BiTe₂ (space group #164) was studied in DFT-PBEsol, where its enthalpy of formation equals -0.10 eV/atom.
When K2S2O7 (monoclinic, C2/c) is measured, the formation enthalpy is -1.8698 eV/atom (298 K). K2S2O7 (space group C2) was studied in DFT (r2SCAN), where its enthalpy of formation equals -1.78 eV/atom.